Computed values

Formula; Space group; Case; Theory; Remark; Result
Au3In4Sn2; P-3m1; neutral Au-on-Sn antisite, 36-atom cell, from the pure elements; SOGGA; doubtful: it includes the strain energy of another functional's geometry; formation energy 0.45 eV
NiAs-type STi; -; (11-20) surface, film thickness 11.2 Å; HSE06; -; computed E_gap 0.00 eV
AgCuNiSn; P21/m; -; LDA; doubtful: it includes the strain energy of another functional's geometry; formation enthalpy 0.03 eV/atom
Ag4LaMg8; I4/mmm, tetragonal; neutral V_Mg (14-fold site), 52-atom host supercell, chemical potentials taken from the elemental phases; HSE06; doubtful: it includes the strain energy of another functional's geometry; formation energy 1.15 eV
Br5InNa4; I4/m, tetragonal; (1 1 0) surface, film thickness 13.5 Å; r2SCAN+rVV10; -; CBM depth below vacuum 1.42 eV
SZr3; I-4, tetragonal; -; LDA; doubtful: it includes the strain energy of another functional's geometry; formation enthalpy -0.96 eV/atom
Cd2Zn3SSe4; R3m; Mg substituting for Cd (next to 3 S and 1 Se), 1 in 8; LDA; doubtful: it includes the strain energy of another functional's geometry; substitution energy E_sub -1.46 eV
Ga6In2SSe7; -; Te_Se (site 1 of 7) in a sheet, substitution level 1/14; HSE06; -; CBM depth below vacuum 3.73 eV
BeCd3Te4; I-42m, tetragonal; (1 0 0) surface, film thickness 6.3 Å; PBEsol; -; specific surface energy 0.72 J m-2
Br6CdNa2Sn; R3, rhombohedral; neutral Br_i, 30-atom host supercell, chemical potentials taken from the elemental phases; PBEsol; -; formation energy 0.38 eV
CuSc5Zn4; P4/mmm, tetragonal; -; PBEsol; -; average volume per atom 17.7 Å3/atom
YPdAu4; R3m; -; AM05; doubtful: it includes the strain energy of another functional's geometry; formation enthalpy -0.51 eV/atom
BGaP2; P3m1, trigonal; -; PET-OMat-S+D3(BJ) (machine-learned potential); -; average volume per atom 15.5 Å3/atom
MoS3SeTi; R3m, rhombohedral; neutral V_Mo, cell size N_atoms = 24; LDA; -; DOS within ~0.4 eV of EF 0.516 states/eV per atom
BiIn3Te4; I4/mmm, tetragonal; neutral Bi_In (site 2 of 2), 32-atom host supercell, chemical potentials taken from the elemental phases; PBEsol; -; formation energy 0.27 eV
Co3Ge4RuSr2; C222, orthorhombic; Pb_Ge (next to 4 Co), substitution level 1/12; SOGGA11; -; DOS within ~0.4 eV of EF 0.629 states/eV per atom